Calculated properties

| Formula | Space group | Case | Method | Remark | Result |
|---|---|---|---|---|---|
| Si–Ge bond cleavage in SiH(GeH₃)(OH)-GeH₃ (a cluster model of SiGe) by HF together with H₃O⁺ in aqueous solution | - | 3 further explicit waters, etchant at 1 mol/L, its parts already together, associative path | PBE0-D3(BJ)/SMD//B3LYP-D4 | this method missed its lab check; the change with temperature is unreliable; ωB97M-V's barriers for Ge and SiGe are far above those from measured etch rates | lg(k/s⁻¹) per bond from Eyring theory at 80 °C and c(preassociated etchant) = 1 mol/L -3.2 |
| zinc-blende GaAs | - | H_As, charge -2, H relaxed off the site, like an interstitial beside a vacancy | HSE06 (partly with r²SCAN force constants) + T-matrix | not checked against measurements; the defect's scattering is probably a little low; a charged defect's resonance can depend on the cell's size; from a small supercell, whose images affect the defect strongly; rough, as an atom is too loosely held to be harmonic | lowest frequency of resonant phonon scattering, identified from phase shifts, sharp or broad 0.60 THz |
| amorphous oxide with a metal composition of In:Ga:Zn = 1:3:6 | - | O atom (bonded to 1 In and 2 Zn; 2.97 Å from the defect) at an O vacancy holding two H (charge +2; as one H on metal and a hydroxyl; the missing O was bonded to 2 Ga and 1 Zn; nearest metals Ga at 1.8 Å, Ga at 1.9 Å, Zn at 2.6 Å, Zn at 3.2 Å and Ga at 3.4 Å) | LAK on r²SCAN geometries | such values missed their lab check; a learned potential made the glass | oxygen-17 quadrupolar coupling C_Q 4.69 MHz |
| ZrF₄(1̄11) in the β phase | - | reaction Zr(NMe2)2* + F* + HNMe2(g) → Zr(NMe2)3* + HF(g) at a top Zr atom (originally bonded to 6 F), 1.80 nm² cell | rev-vdW-DF2//r²SCAN+rVV10 | not checked against measurements; a state may be metastable | ligand uptake energy (negative = exothermic) 1.28 eV |
| a-SiO₂ surface at a coverage of 4.1 OH/nm² | - | band of the N-C stretch of CH3 bonded to N (mixed with the N-C stretch of CH2 bonded to C and N; the higher in wavenumber of 2 such; one mode per cell) at the reacting site before the step O-H* + O-Hf(NEtMe)3* → (O)2Hf(NEtMe)2* + HNEtMe (earlier: Hf(NEtMe)4 binds at O-H and loses NEtMe as HNEtMe), 1.5 nm² cell | r²SCAN+rVV10 | one small patch, and a learned potential made the glass | mean length of the bonds involved in the stretch 1.463 angstrom; bond-projected interatomic force constant in Cartesian coordinates 18.7 eV/Å²; participation of the named motion in the band 30 % |
| the reaction Hf(CH2)(CH3)Cp2* → Hf(CH3)Cp2* + CH2* on Hf/N-terminated HfN(100) | - | - | harmonic transition-state theory on r²SCAN+rVV10//rev-vdW-DF2 | the same calculation in rev-vdW-DF2 missed its lab check on barriers | log10 of the rate constant of the forward reaction in s⁻¹ at 200 °C 0.7; log10 of the rate constant of the forward reaction in s⁻¹ at 300 °C 2.6; log10 of the rate constant of the forward reaction in s⁻¹ at 400 °C 3.9; log₁₀(k_−1/s⁻¹), reverse step, per site with θ = 1 for each reacting adsorbate, T = 300 °C 4.5 |
| HCl-mediated splitting of the Zr–O bond in the Zr(OSiH₃)₂(OH)-OSiH₃ cluster model of zirconium silicate in aqueous media | - | 3 further explicit waters, etchant at 1 mol/L, its parts already together, an alternative to the lowest path found, a path on which the metal first binds the new group | PBE0-D3(BJ)/SMD//B3LYP-D4 | this method missed its lab check; the metal has fewer neighbors than in many solids, so may react far more easily than its film; the metal may hold too few waters; ωB97M-V's barriers on metals are below measured ones; forms with a further bridge, which can be much lower, were left out | ΔG‡ at 25 °C (maximum rise in G from the reactants or any prior minimum) 101.0 kJ/mol |
| β-Si₃N₄ | - | Si_N–Si_N pair, charge +1, spin 1/2, on the N site with 3 Si at a mean 1.73 Å and the N site with 3 Si at a mean 1.73 Å, about C3 symmetry, nucleus: N with 3 Si at 1.72 Å, 6.01 Å from the atom with the most spin | DFT-HSE06 | this charge is never the stable one | ¹⁴N HFC principal value A_ii (lowest in magnitude) 0.73 MHz; intermediate-magnitude principal value of the ¹⁴N hyperfine tensor 0.73 MHz; ¹⁴N hyperfine A-tensor eigenvalue with the largest absolute value 1.27 MHz; core contribution to A_iso(¹⁴N) -0.15 MHz |
| nickel silicide (Ni₂Si) | #62 | Cd dissolved, rich limits set by the pure elements or spontaneous vacancies, ignoring other compounds | optB86b-vdW on r²SCAN geometries | not checked against measurements; the whole cell distorts, so it may depend on the cell's size; this route is in doubt | equilibrium interstitial diffusion activation energy Q in the Ni-rich limit, measured from its lowest-energy site 5.89 eV; equilibrium interstitial diffusion activation energy Q in the Si-rich limit, measured from its lowest-energy site 4.55 eV |
| reaction SiH2C(CH3)(NCH3)2* → Me-amd* + SiH2* on Ni/Si-terminated NiSi(010) (axes b < a < c) | - | Me-amd: N,N'-dimethylacetamidinate | RPBE//rev-vdW-DF2 | - | barrier height from the adsorbed reactant to the transition state 0.23 eV |
| shorted capacitor of wurtzite Al₀.₆₇Sc₀.₃₃N (0001) on W(110) and under Al(111) | - | 8 cation planes thick, ordered alloy with zigzag chains of the rarer cation, bcc W and fcc Al strained to fit the film, abrupt single-domain model | r²SCAN+rVV10 | not checked against measurements | lower principal strain of the bottom electrode to fit the film (positive if tensile) -4.7 %; higher principal strain of the bottom electrode to fit the film (positive if tensile) 3.2 %; lower principal strain of the top electrode to fit the film (positive if tensile) 0.0 %; higher principal strain of the top electrode to fit the film (positive if tensile) 0.5 % |
| gas-phase dissociative ionization e⁻ + SeCl(SMe) → SeCl + SMe⁺ (rearranged) + 2 e⁻ | - | - | CCSD(T)//ωB97X-D3(BJ) | not checked against measurements | thermochemical threshold E_th(0 K) 10.29 eV |
| CH₃C(CH)CH* → CH₃C(C)CH* + H* on Al/Cu-terminated θ-CuAl₂(101) | - | - | harmonic transition-state theory on r²SCAN+rVV10//rev-vdW-DF2 | the same calculation in rev-vdW-DF2 missed its lab check on barriers; the surface itself rearranges | log10 of the rate constant of the forward reaction in s⁻¹ at 200 °C 2.1; log10 of the rate constant of the forward reaction in s⁻¹ at 300 °C 4.0; log10 of the rate constant of the forward reaction in s⁻¹ at 400 °C 5.4 |
| amorphous In-Ga oxide (In:Ga = 2:1) | - | Ga atom (bonded to 6 O; to 5 O without the defect; 2.60 Å from the defect) at an O vacancy (charge +2; the missing O was bonded to 2 In and 2 Ga; nearest metals In at 1.8 Å, Ga at 2.1 Å, In at 2.2 Å, Ga at 2.6 Å and Ga at 3.4 Å) | DFT-r2SCAN | not checked against measurements; a learned potential made the glass; includes a lasting rearrangement of the glass; without the cell's charged background, about 0.2 eV higher per unit of positive charge; with the core hole its sign may differ | Ga 1s XPS binding energy shift (initial-state approximation) referenced to the mean of all Ga sites in the defect-free film -0.10 eV; initial-state chemical shift of the Ga 1s XPS binding energy from the same atom's defect-free value -0.20 eV |
| hydroxylated anatase TiO2(001), with 4.7 terminal OH per nm² | - | Mo atom (bonded to 2 O and 2 Cl, and to O of the surface) of intact adsorbed MoO2Cl2, coverage 0.78 per nm² | r²SCAN ΔSCF on r²SCAN+rVV10 geometries | not checked against measurements; the real surface's full reconstruction is left out; less sure, as electrons probably drifted into a level that the hole pulls down; less sure for a transition metal in a compound | chemical shift of the molybdenum 3d5/2 binding energy relative to Mo with 2 O and 2 Cl neighbours in MoO₂Cl₂ vapour -1.12 eV; final-state component of the Mo 3d5/2 CLS vs Mo bonded to 2 O and 2 Cl in MoO₂Cl₂(g) -1.79 eV |
| amorphous indium-zinc oxide (2:1 In:Zn) | - | O atom (bonded to 2 In and 2 Zn at 1.96 to 2.28 Å), defect-free, quenched sample 6 | r²SCAN with semicore states | such values missed their lab check; a learned potential made the glass | oxygen-17 quadrupolar coupling C_Q 4.06 MHz |